First-principles data

At the SG4 level, the Cu4Mo(1 1 0) surface (I4/mmm) (3.6-Å-thick slab) shows a theoretical energy band gap of 0.00 eV.

At the MGGAC level, In8NAs7 (R3) shows a theoretical energy band gap of 0.00 eV.

At the HSE12s level, RhPt2Al4 (R-3m) shows a theoretical energy band gap of 0.00 eV.

According to PBE0@PBE, Ge6TeSe5 (Cm) has a theoretical energy band gap of 1.25 eV.

According to PBEsol, the SnNbTa(1 1 0) surface (I4mm) (12.4-Å-thick slab) has a theoretical energy band gap of 0.00 eV.

At the LDA level, the Al2La8Ge(0 0 1) surface (C2/m) (20.1-Å-thick slab) shows a theoretical energy band gap of 0.00 eV.

According to PBEsol, a (100) surface slab of In2Hf5 (≈13-Å-thick layer, film plane {211} in the underlying cubic frame, outermost Hf exchanged for Zr) has a theoretical energy band gap of 0.00 eV.

According to HSE06, BiAu2Sr2 (P4/mbm) has a theoretical energy band gap of 0.00 eV.

At the HSE06 level, Rh2Au3Zn4 (P-3m1) shows a theoretical energy band gap of 0.00 eV.

According to r2SCAN+D3(BJ), an atomically thin sheet of UB2O6 (C2) (2 ML) has a theoretical energy band gap of 2.85 eV.

According to r2SCAN, the (10-10) surface of ScPd6Sn2 (P-62m) (19.4 Å film) has a theoretical energy band gap of 0.00 eV.

At the MS-PBEl level, a (001) surface slab of Ir2ZrSi (≈10-Å-thick layer with the outermost Ir substituted by Ru, indices in the ordered crystal's lattice basis) shows a theoretical energy band gap of 0.00 eV.

At the HSE12s level, ordered ScSe0.8S0.2 (Immm) shows a theoretical energy band gap of 0.00 eV.

At the TPSS level, Ir6ZrHf2Sc3 (Cmmm) shows a theoretical energy band gap of 0.00 eV.

According to MS-B86bl, Mo3Nb2Ta (Amm2) has a theoretical energy band gap of 0.00 eV.

At the HSE06 level, Ru2Lu3Ge3 (Cmcm) shows a theoretical energy band gap of 0.00 eV.